Computed values

r²SCAN+rVV10 run on Fe_Mo in free-standing monolayer 2H-MoS2 (remark: such values missed their lab check) finished: transition level ε(1+/2+) measured from the VBM = -0.52 eV, transition level ε(1+/2+) measured down from the CBM = 2.29 eV, ε(+2/+1) − E_vac = -6.68 eV, transition level ε(0/1+) measured from the VBM = 0.38 eV, transition level ε(0/1+) measured down from the CBM = 1.39 eV, ε(+1/0) − E_vac = -5.78 eV
G₀W₀@r²SCAN + r²SCAN relaxation energies run on zirconium oxide [P42/nmc, #137], Sn dopant on a Zr site (Sn_{Zr}) (remark: the host's gap may be too narrow; the carriers probably lie mostly on the host's atoms; not converged with the cell's size; not checked against measurements) finished: transition level ε(2-/0) measured from the VBM = 4.53 eV
DFT-r2SCAN run on β-Ga2O3 [C2/m], As on O's site, on the O site with 3 Ga neighbours at a mean 1.91 Å, net spin 1 μB at charge 0 and 0 μB at charge -1 (remark: one charge is never the lowest (negative U); this method missed its lab check) finished: transition level ε(1-/0) measured from the VBM = 2.10 eV, transition level ε(1-/0) measured down from the CBM = 0.92 eV
r²SCAN+rVV10 with HSE06 band edges run on wurtzite cadmium(II) sulfide, N dopant on a S site (N_{S}) (remark: a charge may not be stable; this method missed its lab check) finished: transition level ε(2+/3+) measured from the VBM = 0.06 eV, transition level ε(2+/3+) measured down from the CBM = 2.17 eV
r²SCAN with HSE06 band edges run on carbon [Fd-3m, #227], Ni at a substitutional site (Ni_{C}) (remark: less sure for a partly filled d or f shell; an unsure finite-size correction; the host's gap may be too narrow; this method missed its lab check) finished: transition level ε(1+/2+) measured from the VBM = 0.59 eV, transition level ε(1+/2+) measured down from the CBM = 4.71 eV
r²SCAN with HSE06 band edges + a polaron self-interaction correction run on HZO [Cmmm, #65], interstitial Mg (Mg_{i}) (remark: a lower state may be missing; the host's gap may be too narrow) finished: transition level ε(1+/2+) measured from the VBM = 4.65 eV, transition level ε(1+/2+) measured down from the CBM = 0.65 eV
HISS run on beta-Si3N4 [P63/m], Rh on Si's site, net spin 1 μB at charge 0 and 2 μB at charge -1 (remark: this method missed its lab check) finished: transition level ε(1-/0) measured from the VBM = 2.35 eV, transition level ε(1-/0) measured down from the CBM = 4.27 eV
DFT-HSE06 run on C_Sn defect in a free-standing 1T-SnS2 monolayer (remark: a charge is only barely stable; such values missed their lab check) finished: transition level ε(1-/0) measured from the VBM = 2.52 eV, transition level ε(1-/0) measured down from the CBM = 0.00 eV, ε(0/-1) − E_vac = -4.92 eV, transition level ε(2-/1-) measured from the VBM = 3.00 eV, transition level ε(2-/1-) measured down from the CBM = -0.48 eV, ε(-1/-2) − E_vac = -4.44 eV
DD-RSH-CAM run on monoclinic hafnium dioxide, P dopant on an O site (P_{O}), Wyckoff position 4e, coordinated by 3 Hf and 1 O at an average distance of 2.19 Å (remark: this method missed its lab check) finished: transition level ε(1+/3+) measured from the VBM = 3.63 eV, transition level ε(1+/3+) measured down from the CBM = 3.15 eV, transition level ε(1-/1+) measured from the VBM = 4.21 eV, transition level ε(1-/1+) measured down from the CBM = 2.57 eV
rev-vdW-DF2 run on single N-for-Zr substitution in a free-standing monolayer of beta-ZrNCl (remark: such values missed their lab check) finished: transition level ε(2-/1-) measured from the VBM = 2.35 eV, transition level ε(2-/1-) measured down from the CBM = -0.43 eV, ε(-1/-2) − E_vac = -4.53 eV, transition level ε(1-/1+) measured from the VBM = 0.94 eV, transition level ε(1-/1+) measured down from the CBM = 0.97 eV, ε(+1/-1) − E_vac = -5.94 eV
DFT-HSE06 run on alpha-AlF3 [R-3c], interstitial O (remark: a lower state may be missing; the host's gap may be too narrow; this method missed its lab check) finished: transition level ε(0/1+) measured from the VBM = 1.99 eV, transition level ε(0/1+) measured down from the CBM = 8.54 eV, transition level ε(1-/0) measured from the VBM = 6.24 eV, transition level ε(1-/0) measured down from the CBM = 4.30 eV
dielectric-dependent range-separated hybrid r²SCAN run on Cl on Se's site in free-standing monolayer 1T-ZrSe2 (remark: a shallow level, mostly set by the cell's size; depends on the cell's size; such values missed their lab check) finished: transition level ε(0/1+) measured from the VBM = 1.30 eV, transition level ε(0/1+) measured down from the CBM = 0.52 eV, ε(+1/0) − E_vac = -5.19 eV
DFT-HSE06 run on 2H-WS2 [P63/mmc], interstitial Ag (remark: a lower state may be missing; a less sure level; may be too deep; less sure for a partly filled d or f shell; this method missed its lab check) finished: transition level ε(0/1+) measured from the VBM = 1.40 eV, transition level ε(0/1+) measured down from the CBM = 0.19 eV
DD-r²SCAN run on zinc-blende SiGe [F-43m], Fe on Si's site, an ordered alloy, net spin 5 μB at charge -1 and 4 μB at charge -2 finished: transition level ε(2-/1-) measured from the VBM = 1.02 eV, transition level ε(2-/1-) measured down from the CBM = 0.08 eV
DD-PBE0 on r²SCAN geometries run on interstitial Cu in amorphous Ge2As3Se5, energetically preferred site of each cell, arithmetic mean over cells (remark: not checked against measurements; a learned potential made the glass; the guest binds to a flaw of the glass in some cells) finished: transition level ε(1-/1+) measured from the VBM = 1.13 eV
dielectric-dependent range-separated hybrid r²SCAN run on Cl on Se's site beside a vacancy of Se across the layer in free-standing monolayer 2H-WSe2 (remark: such values missed their lab check) finished: transition level ε(0/1+) measured from the VBM = 1.01 eV, transition level ε(0/1+) measured down from the CBM = 1.57 eV, ε(+1/0) − E_vac = -4.76 eV, transition level ε(1-/0) measured from the VBM = 2.01 eV, transition level ε(1-/0) measured down from the CBM = 0.56 eV, ε(0/-1) − E_vac = -3.75 eV
DFT-HSE06 run on a-In-Zn-O (In:Zn = 1:1) containing an O_i defect, at a site where it rests at charge 0 as a peroxide ion, with O bonded to Zn at 1.99 Å, Zn at 2.16 Å, In at 2.21 Å, and O bonded to Zn at 2.12 Å, Zn at 2.19 Å, In at 2.30 Å (remark: a learned potential made the glass; not checked against measurements, and a related check on crystals missed; one site in one model) finished: transition level ε(2-/0) measured from the VBM = 1.53 eV
DFT-r2SCAN run on O-site N dopant in a-InGaZnO4 (270 K/ps quench), O site, original bond lengths Ga–O 1.90 Å, Zn–O 1.98 and 2.05 Å, In–O 2.19 Å (remark: a learned potential made the glass; not checked against measurements, and a related check on crystals missed; one site in one model) finished: transition level ε(1-/1+) measured from the VBM = 0.89 eV
DFT-HSE06 run on quartz (silicon dioxide) [P3221, #154], Tc dopant on a Si site (Tc_{Si}), most favourable atomic arrangement for each defect charge (remark: the spin is unsure; not checked against measurements) finished: transition level ε(0/1+) measured from the VBM = 3.38 eV, d(ET − EV)/dp, +1/0 level = 53 meV/GPa, d(EC − ET)/dp, +1/0 level = 52 meV/GPa
r²SCAN+rVV10 run on Nb on Hf's site beside a vacancy of S in free-standing monolayer 1T-HfS2 (remark: the carrier is lower when delocalised; such values missed their lab check) finished: transition level ε(1-/0) measured from the VBM = 1.95 eV, transition level ε(1-/0) measured down from the CBM = -0.32 eV, ε(0/-1) − E_vac = -4.76 eV
HSE06 + a hydrogenic model with r²SCAN's band mass run on rutile SnO2 [P42/mnm], Sb on Sn's site (remark: the host's gap may be too narrow; this method missed its lab check) finished: transition level ε(0/1+) measured from the VBM = 2.84 eV, transition level ε(0/1+) measured down from the CBM = 0.03 eV [experiment: SnO2 (P42/mnm): defect level below the conduction band 30 meV, or 0.03 eV (for Sb, donor, Sb on Sn site, approximate), defect level below the conduction band 35 meV (for Sb, donor)]
r²SCAN with HSE06 band edges + a hydrogenic model with r²SCAN's band mass run on periclase (magnesia), interstitial K (K_{i}) (remark: a lower state may be missing; the host's gap may be too narrow) finished: transition level ε(0/1+) measured from the VBM = 6.49 eV, transition level ε(0/1+) measured down from the CBM = 0.05 eV
DFT-HSE06 run on diamond-cubic germanium, Se at a substitutional site (Se_{Ge}), spin magnetic moments of 1 and 0 μB in charge states +1 and 0, respectively finished: transition level ε(0/1+) measured from the VBM = 0.58 eV, transition level ε(0/1+) measured down from the CBM = 0.21 eV [experiment: Ge (Fd-3m): defect level below the conduction band 0.28 eV (for Se, 300 K, donor)]
DD-RSH-CAM run on α-Al2O3 [R-3c], C on Al's site (remark: the host's gap may be too wide; this method missed its lab check) finished: transition level ε(0/1+) measured from the VBM = 6.19 eV, transition level ε(0/1+) measured down from the CBM = 3.79 eV, transition level ε(2-/0) measured from the VBM = 6.85 eV, transition level ε(2-/0) measured down from the CBM = 3.13 eV